When tetragonal U2MnCo3Si4 (P-4m2, no. 115) is calculated with r2SCAN meta-GGA, the average Bader volume per U atom is 19.1 Å³, the average Bader volume per Mn atom is 12.3 Å³, the average Bader volume per Co atom is 13.7 Å³ and the average Bader volume per Si atom is 14.1 Å³.
When tetragonal Y2RhPt3Ge4 (P-4m2, no. 115) is calculated with r2SCAN meta-GGA, the average Bader volume per Y atom is 15.4 Å³, the average Bader volume per Rh atom is 18.6 Å³, the average Bader volume per Pt atom is 23.2 Å³ and the average Bader volume per Ge atom is 15.4 Å³.
When BaPdSi (P213) is calculated with r2SCAN meta-GGA, the average Bader volume per Ba atom is 27.2 Å³, the average Bader volume per Pd atom is 26.1 Å³ and the average Bader volume per Si atom is 21.9 Å³.
We ran r2SCAN meta-GGA on monoclinic SrIrF5 (C2/c, no. 15) and found that its average Bader volume per Sr atom is 16.9 Å³, its average Bader volume per Ir atom is 14.7 Å³ and its average Bader volume per F atom is 16.1 Å³.
We ran r2SCAN meta-GGA on tetragonal Zr3NbZn4 (P4/mmm, no. 123) and found that its average Bader volume per Zr atom is 16.6 Å³, its average Bader volume per Nb atom is 17.4 Å³ and its average Bader volume per Zn atom is 18.7 Å³.
We ran r2SCAN meta-GGA on orthorhombic BaSrAgAu (Amm2, no. 38) and found that its average Bader volume per Ba atom is 31.0 Å³, its average Bader volume per Sr atom is 23.3 Å³, its average Bader volume per Ag atom is 36.1 Å³ and its average Bader volume per Au atom is 40.4 Å³.
We ran r2SCAN meta-GGA on monoclinic Ag2Au4Zn5 (P2/m, no. 10) and found that its average Bader volume per Ag atom is 17.1 Å³, its average Bader volume per Au atom is 20.6 Å³ and its average Bader volume per Zn atom is 12.9 Å³.
We ran r2SCAN meta-GGA on monoclinic SrCuN (C2/c, no. 15) and found that its average Bader volume per Sr atom is 19.0 Å³, its average Bader volume per Cu atom is 18.4 Å³ and its average Bader volume per N atom is 16.6 Å³.